Simulation summary

Mo3WO12 (P1) (+1.5% biaxial strain in the (001) plane) was studied in PET-OMAD-S (machine-learned potential), where its volume equals 13.7 Å³/atom.
Within HSE06 hybrid DFT, Li2MgCdAs2 (P-4m2) is found to have a calculated band gap of 1.54 eV.
Within r2SCAN meta-GGA, NbNO (I41md) is found to have an energy of formation of -1.90 eV/atom.
KMg2Cd2P3 (R-3m) (fixed KMg2Cd2As3 cell) was studied in r2SCAN meta-GGA, where its mean distance to the nearest neighbour equals 2.697 Å and its mean distance from the P site to its first shell of neighbours equals 2.737 Å.
LaAuAs (P3m1) was studied in DFT (PBEsol), where its lowest optical phonon at the zone centre (negative if imaginary) equals 25.14 cm⁻¹.
Within DFT-LDA, CaTl2SnSe4 (I-42m) is found to have a calculated band gap of 0.24 eV.
Within HSE06 hybrid DFT, Lu4NO3 (Pm-3m) is found to have an energy of formation of -2.51 eV/atom.
Within r2SCAN meta-GGA, CsRbAuF6 (Cm) (+2% isotropic strain within the (010) plane) (remark: without LO-TO splitting) is found to have a top optical phonon of 574 cm-1.
ordered Mg0.8Zn0.2O (I4/m) was studied in rigid-ion Morse (force field), where its lowest optical phonon at the zone centre (negative if imaginary) equals 199.5 cm⁻¹.
Within r2SCAN meta-GGA, Li2GaAlSe2S2 (C2) is found to have an energy of formation of -1.23 eV/atom.
Pd2Cu3In (P-62m) (fixed Au2Cu3In cell) was studied in r2SCAN meta-GGA, where its phonon-limited resistivity at 300 K equals 9.7 μΩ cm.
MgCd3Te4 (P-4m2) (on the lattice of MgZn3Te4) was studied in HSE06 hybrid DFT, where its calculated smallest direct gap equals 2.392 eV.
LaCr2Si2C (P4/mmm) (+0.5% strain applied along the [001] axis) was studied in r²SCAN+rVV10, where its calculated band gap equals 0.00 eV.
Ta2Pt3 (I4/mmm) was studied in vdW-DF3-opt2, where its density of states within about 0.2 eV of the Fermi level equals 0.570 states/eV per atom.
CaAu2AlS4 (I-42m) was studied in DFT (PBEsol), where its energy of formation equals -0.83 eV/atom.
Sc3AlGeO8 (Cm) was studied in r²SCAN+rVV10, where its volume equals 11.2 Å³/atom.
davemaoite (CaSiO3) (Pm-3m) (+1% strain applied along the [001] axis) was studied in HSE06 hybrid DFT, where its lowest optical phonon at the zone centre (negative if imaginary) equals 221.8 cm⁻¹.
Within B3LYP, Zn2SnGeN4 (I-4) is found to have a lowest optical phonon at the zone centre (negative if imaginary) of 160.2 cm⁻¹.
Within PET-OMat-S+D3(BJ) (machine-learned potential), CaAgSeCl (R-3m) is found to have a volume of 24.0 Å³/atom.
Within DFT (PBEsol), Lu2Sc3In2N7 (R3m) is found to have an elastic Debye temperature of 564.1 K.
SnGe (P-3m1) (at 4 GPa) was studied in vdW-DF3-opt1, where its density of states within about 0.2 eV of the Fermi level equals 0.231 states/eV per atom and its mean Fermi velocity equals 4.923 10⁵ m/s.
Within DFT (PBEsol), TiNb2Si2C5 (R3m) is found to have an elastic constant C33 of 313.1 GPa, an elastic constant C44 of 28.71 GPa, a Poisson's ratio (Hill average) of 0.356, a longitudinal speed of sound in a polycrystal of 7.669 km/s, a transverse speed of sound in a polycrystal of 3.629 km/s and an elastic Debye temperature of 526.6 K.
Within GFN1-xTB (tight binding), SnSi5 (I-4m2) is found to have a bulk modulus of 81 GPa.
chalcopyrite CuGaSe2 (I-42d) (+1% biaxial strain parallel to (100), zero out-of-plane strain) was studied in r²SCAN+D4, where its calculated smallest direct gap equals 0.537 eV. In experiments on unstrained CuGaSe2 (I-42d), the band gap is 1.6 eV.
Within optB88-vdW, RhCu3Ag (Cm) is found to have a calculated band gap of 0.00 eV.
Within r2SCAN meta-GGA, Sr2SSe (R-3m) is found to have a volume of 29.2 Å³/atom.
Nb3Ru (Fm-3m) was studied in DFT (PBEsol), where its density of states within about 0.2 eV of the Fermi level equals 0.549 states/eV per atom and its mean Fermi velocity equals 5.503 10⁵ m/s.
Pd3PtGe4 (Pm) was studied in DFT (PBEsol), where its lowest optical phonon at the zone centre (negative if imaginary) equals 80.27 cm⁻¹.
NaInBr4 (I-4) was studied in HSE06 hybrid DFT, where its calculated smallest direct gap equals 4.365 eV.
BaSiCl4F2 (I4/mmm) was studied in B1WC, where its calculated band gap equals 5.40 eV.
Within PET-OMat-S+D3(BJ) (machine-learned potential), NaAu3ZrSe4 (P-43m) is found to have a volume of 26.2 Å³/atom.
W3MoS4O4 (Pm) was studied in DFT-LDA, where its energy of formation equals -1.63 eV/atom.